Within PBEsol, the (100) surface of Si2Ta2V (space group P4/mbm) (d_slab = 12.9 Å) is found to have a work function of 4.48 eV.
Within PBEsol, the (110) surface of Ag4AlZn5 (space group P4/mmm) (d_slab = 3.9 Å) is found to have a work function of 4.40 eV.
The (11-20) surface of MgIr2Sn2 (space group P-3m1) (8.9 Å film) was studied in PBEsol, where its work function equals 4.38 eV.
The (10-11) surface of CoIr (space group R-3m) (d_slab = 6.8 Å) was studied in PBEsol, where its work function equals 5.20 eV.
The (11-20) surface of HfMgSn2 (space group R-3m) (d_slab = 8.3 Å) was studied in AM05, where its work function equals 3.52 eV.
Within HSE06, the (11-20) surface of Cr2Mn3V4 (space group P-3m1) (d_slab = 8.0 Å) is found to have a work function of 4.78 eV.
The (100) surface of FeHfMnSi2 (space group I-4m2) (d_slab = 7.4 Å) was studied in r²SCAN (remark: doubtful), where its work function equals 4.56 eV.
Within r²SCAN, a neutral Mn-site vacancy (VMn) in a sheet of Br6CdMn2 (cell size N_atoms = 36) is found to have a work function of 6.38 eV.
The (110) surface of L21 Co2GeTi (d_slab = 4.1 Å) was studied in r²SCAN (remark: doubtful), where its work function equals 4.23 eV.
The (100) surface of Pd5Se4 (space group P21/c) (d_slab = 12.9 Å) was studied in PBEsol, where its work function equals 5.24 eV.
Within r²SCAN, the (10-10) surface of V3W3Ge2 (space group R32) (7.9 Å film) is found to have a work function of 4.24 eV.
The (11-20) surface of CaScSe2 (space group R-3m) (3.9 Å film) was studied in PBEsol, where its work function equals 2.76 eV.
The (100) surface of SeTi2 (space group C2/m) (d_slab = 20.6 Å) was studied in LDA, where its work function equals 4.31 eV.
A (100) film of BaPtAuBi2 (about 10 Å thick (on the ordered crystal's own axes), with Sb for the outermost Bi) was studied in PBEsol, where its work function equals 3.75 eV.
The (100) surface of CMoN2Nb3 (space group Immm) (d_slab = 4.4 Å) was studied in WC, where its work function equals 3.11 eV.
Within PBEsol, the (100) surface of Pd2SeS3 (space group P21) (17.3 Å film) is found to have a work function of 4.62 eV.
The (11-20) surface of C4Hf2MoNb (space group R3m) (d_slab = 4.8 Å) was studied in PBEsol, where its work function equals 3.92 eV.
The (10-10) surface of Al3In2PdY3 (space group P-62m) (d_slab = 12.3 Å) was studied in r2SCAN+SOC, where its work function equals 3.51 eV.
Within r²SCAN, a (110) thin film of Co2ScTi (roughly 8 angstroms thick) (remark: doubtful) is found to have a work function of 3.98 eV.
The (010) surface of Ti2Pt3 (space group Cmcm) (7.1 Å film) was studied in rev-vdW-DF2, where its work function equals 4.63 eV.
The (110) surface of CHfN2Nb2 (space group I4mm) (d_slab = 4.4 Å) was studied in HISS (remark: doubtful), where its work function equals 2.50 eV.
Within LDA, the (110) surface of Cu2GaTi3 (space group P4/mmm) (d_slab = 5.9 Å) is found to have a work function of 4.05 eV.
The (110) surface of La2NiY (space group P4mm) (d_slab = 9.8 Å) was studied in vdW-DF, where its work function equals 2.05 eV.
The (0001) surface of Ir3Ta (space group R-3m) (d_slab = 4.5 Å) was studied in rev-vdW-DF2, where its work function equals 5.09 eV.
Te-site Ta (TaTe) in a sheet of Se2Te (1 out of 16) was studied in r2SCAN-L (remark: doubtful), where its work function equals 4.74 eV.
Within HSE06, the (010) surface of MnRh6Al5 (space group Cmmm) (18.9 Å film) is found to have a work function of 4.72 eV.
Within PBEsol, the (010) surface of MnFe3Co2 (space group Cmmm) (17.9 Å film) is found to have a work function of 4.95 eV.
The (100) surface of Ti5In2Bi (space group I4/mmm) (4.2 Å film) was studied in vdW-DF3-opt2, where its work function equals 4.22 eV.
The (10-10) surface of NiAs-type AlP (d_slab = 15.5 Å) was studied in MGGAC, where its work function equals 6.30 eV.
Within HSEsol, the (10-10) surface of Ca4Mg3 (space group R-3) (d_slab = 8.6 Å) is found to have a work function of 3.05 eV.
The (110) surface of AlIrRhZn (space group F-43m) (d_slab = 6.3 Å) was studied in PBEsol, where its work function equals 4.93 eV.
Within SOGGA, the (001) surface of CoGe2Y (space group Cmcm) (d_slab = 4.1 Å) is found to have a work function of 4.08 eV.